Simulation summary

optB88-vdW on rev-vdW-DF2 geometries predicts that an ordered monolayer of the amine C8H19N (R-NH2 → RNH2*, R = octyl) on unmodified tungsten (110) (2-molecule cell, 4.04 molecules/nm²) (remark: not checked against measurements; noisy by about 0.05 eV) has a work function of the surface without the monolayer of 5.07 eV.

optB88-vdW on rev-vdW-DF2 geometries gives an ordered monolayer of the carboxylic acid C9H18O2 (R-COOH → RCOO* + ½ H2, R = octyl) on unmodified cobalt (0001) (1-molecule cell, 3.81 molecules/nm²) (remark: not checked against measurements; noisy by about 0.05 eV) a work function of the surface without the monolayer of 5.23 eV.

optB88-vdW on rev-vdW-DF2 geometries predicts that an ordered monolayer of the amine C10H6F17N (R-NH2 → RNH2*, R = 1H,1H,2H,2H-perfluorodecyl) on unmodified molybdenum (110) (1-molecule cell, 3.58 molecules/nm²) (remark: not checked against measurements; noisy by about 0.05 eV) has a work function of the surface without the monolayer of 4.85 eV.

optB88-vdW on rev-vdW-DF2 geometries gives an ordered monolayer of the alkyne C14H26 (R-C≡CH → RCC* + ½ H2, R = dodecyl) on bare Cu(111) (5.21 molecules per nm², 2 per cell) (remark: not checked against measurements; noisy by about 0.05 eV) a work function of the surface without the monolayer of 5.09 eV.

optB88-vdW on rev-vdW-DF2 geometries predicts that an ordered monolayer of the carboxylic acid C13H26O2 (R-COOH → RCOO* + ½ H2, R = dodecyl) on unmodified gold (111) (1-molecule cell, 4.58 molecules/nm²) (remark: not checked against measurements; noisy by about 0.05 eV; without the herringbone reconstruction) has a work function of the surface without the monolayer of 5.46 eV.

optB88-vdW on rev-vdW-DF2 geometries gives an ordered monolayer of the thiol C2H6S (R-SH → RS* + ½ H2, R = ethyl) on pristine TiN(100) (1-molecule cell, 3.74 molecules/nm²) (remark: not checked against measurements; noisy by about 0.05 eV) a work function of the surface without the monolayer of 3.20 eV.

optB88-vdW on rev-vdW-DF2 geometries predicts that an ordered monolayer of the phosphonic acid C12H27O3P (R-PO(OH)2 → RPO3H* + ½ H2, R = dodecyl) on unmodified tantalum (110) (1-molecule cell, 4.35 molecules/nm²) (remark: not checked against measurements; noisy by about 0.05 eV) has a work function of the surface without the monolayer of 4.99 eV.

r2SCAN+rVV10 on rev-vdW-DF2 geometries gives an ordered monolayer of the thiol C4H10S (R-SH → RS* + ½ H2, R = butyl) on unmodified iridium (111) (1-molecule cell, 5.24 molecules/nm²) (remark: not checked against measurements) a work function of the surface without the monolayer of 5.64 eV.